{"formula": "9R Li", "xc": "PBE+D3(BJ)", "average DOS within approximately ±0.4 eV of the Fermi level [states/eV per atom]": 0.473}
{"formula": "hexagonal Al₅Nb", "sg": "P6₃22", "xc": "r2SCAN meta-GGA", "remark": "doubtful", "average DOS within approximately ±0.4 eV of the Fermi level [states/eV per atom]": 0.464}
{"formula": "monoclinic Mo₅N₆Ta", "sg": "C2/m", "case": "pressurized to 4 GPa", "xc": "DFT (PBEsol)", "average DOS within approximately ±0.4 eV of the Fermi level [states/eV per atom]": 0.426}
{"formula": "Ir11Ni", "sg": "P-6m2", "case": "-1.2% uniaxial strain along [1-100]", "xc": "r²SCAN+SOC", "average DOS within approximately ±0.4 eV of the Fermi level [states/eV per atom]": 1.224}
{"formula": "AlC₂Ta₃ MAX phase", "case": "(10-10) biaxial strain, ε_∥ = +1.5%, ε_⊥ = 0", "xc": "optB88-vdW", "average DOS within approximately ±0.4 eV of the Fermi level [states/eV per atom]": 0.216}
{"formula": "monoclinic CdMn₅Te₆", "sg": "C2/m", "xc": "DFT-LDA", "average DOS within approximately ±0.4 eV of the Fermi level [states/eV per atom]": 0.879, "spin polarisation near the Fermi level [%]": -24.03, "largest single-site spin moment (m_max) [Bohr magnetons]": 3.649}
{"formula": "hexagonal Nb₅P₆", "sg": "P6₃/mcm", "xc": "r2SCAN meta-GGA", "average DOS within approximately ±0.4 eV of the Fermi level [states/eV per atom]": 0.476}
{"formula": "monoclinic Fe₃Ge₅HfMn₃Si", "sg": "P2", "xc": "vdW-DF-cx", "average DOS within approximately ±0.4 eV of the Fermi level [states/eV per atom]": 0.710, "spin polarisation near the Fermi level [%]": -25.28, "largest single-site spin moment (m_max) [Bohr magnetons]": 1.778}
{"formula": "tetragonal Co₂Cu₇Fe₃", "sg": "P-4m2", "case": "pressurized to 16 GPa", "xc": "RPBE", "average DOS within approximately ±0.4 eV of the Fermi level [states/eV per atom]": 0.850, "spin polarisation near the Fermi level [%]": -61.46, "largest single-site spin moment (m_max) [Bohr magnetons]": 2.551}
{"formula": "orthorhombic FeP", "sg": "Pnma", "case": "at the lattice parameters of FeAs", "xc": "r²SCAN+rVV10", "average DOS within approximately ±0.4 eV of the Fermi level [states/eV per atom]": 0.305, "largest single-site spin moment (m_max) [Bohr magnetons]": 2.092, "measured": "unstrained FeP (Pnma): ordered moment 0.46 μB (for Fe, 4.2 K, Fe I site)"}
{"formula": "monoclinic ordered Zr₀.₂₅Ti₀.₇₅MoSi₂", "sg": "C2", "case": "-0.75% axial strain in the [100] direction", "xc": "r2SCAN meta-GGA", "average DOS within approximately ±0.4 eV of the Fermi level [states/eV per atom]": 0.537}
{"formula": "monoclinic C₅Ge₂Si₅", "sg": "Cm", "case": "sheared by +1.12% between the [010] and [100] axes", "xc": "rVV10", "average DOS within approximately ±0.4 eV of the Fermi level [states/eV per atom]": 0.140, "strain energy E_s [meV per atom]": 0.023, "shear stress component [GPa]": 0.044}
{"formula": "monoclinic C₅Ge₉Si₂", "sg": "Pm", "case": "pressurized to 12 GPa", "xc": "optB88-vdW", "average DOS within approximately ±0.4 eV of the Fermi level [states/eV per atom]": 0.250}
{"formula": "TaW2N3", "sg": "P-6m2", "case": "+2% uniaxial strain along [0001]", "xc": "DFT (PBEsol)", "average DOS within approximately ±0.4 eV of the Fermi level [states/eV per atom]": 0.390, "strain energy E_s [meV per atom]": 8.292, "σ (uniaxial, tension positive) [GPa]": 12.70}
{"formula": "hexagonal ordered Ba₀.₅Sr₀.₅Pt₅", "sg": "P6/mmm", "case": "-1% (0001) biaxial strain", "xc": "DFT (PBEsol)", "average DOS within approximately ±0.4 eV of the Fermi level [states/eV per atom]": 0.736}
{"formula": "PbSi5Ge6", "sg": "P3m1", "case": "-1% uniaxial strain along [0001]", "xc": "DFT (PBE)", "average DOS within approximately ±0.4 eV of the Fermi level [states/eV per atom]": 0.114, "strain energy E_s [meV per atom]": 0.829, "σ (uniaxial, tension positive) [GPa]": -0.940}